Calculations on a (110)-oriented surface of chalcopyrite CdSnAs2 (I-42d, no. 122) (6.5 Å film) with DFT (r2SCAN) yield an electron affinity of 4.65 eV. In experiments on CdSnAs2 (I-42d), the electron affinity is 4.9 eV.
With PBE+D3(BJ), we obtain for the (001) surface of InGaBi2 (P-4m2) (9.6 Å film) a calculated bandgap of 0.00 eV.
With DFT (LDA), we obtain for Cd_{Ga} in Ga4 P1 Sb3 (P-43m, no. 215) (1 in 16) (remark: doubtful: it includes the strain energy of another functional's geometry) a substitution energy of 0.72 eV.
With DFT (PBE), we obtain for TiSiC2 (P63mc) a Debye temperature derived from elastic moduli of 687.0 K.
Calculations on C40 CrSi2 (P6222, no. 180) with DFT (PBEsol) yield a calculated bandgap of 0.32 eV. As measured, it has a band gap of 0.36 eV (single crystal, indirect, optical).
With r2SCAN+rVV10, we obtain for Ga_{Zn} (site 2 of 2) in Mg1 O5 Zn4 (I4/mmm, no. 139) (1 in 20) (remark: doubtful: it includes the strain energy of another functional's geometry) a substitution energy of 0.77 eV.
With DFT (PBEsol), we obtain for a (110)-oriented surface of C2 Ta1 Ti1 (P4/mmm, no. 123) (8.8 Å film) a work function of 3.93 eV.
With DFT (LDA), we obtain for a (001)-oriented surface of HfGa2-type TiAl2 (17.9 Å film) an average nearest-neighbour interatomic distance of 2.685 Å, a slab thickness between the outermost nuclei of 16.13 Å and a minimum distance between any two atoms of 2.643 Å.
With DFT (PBEsol), we obtain for Cd3 Mg1 Se2 Te2 (Pm, no. 6) a unit cell dimension a of 7.249 Å, a cell length b of 4.440 Å and a cell parameter along the c axis of 7.662 Å.
Calculations on a thin (110)-oriented layer of Hg1 Na2 O2 (about 7 Å thick) with PBE+D3(BJ) yield an E_vac − E_VBM of 4.78 eV.
Calculations on a (100)-oriented surface of Bi2 Ga3 P1 (Imm2, no. 44) (8.5 Å film) with DFT (LDA) yield an E_vac − E_VBM of 4.64 eV.
Calculations on the (110) surface of NaBi (P4/mmm) (9.6 Å film) with AM05 yield a work function of 2.69 eV.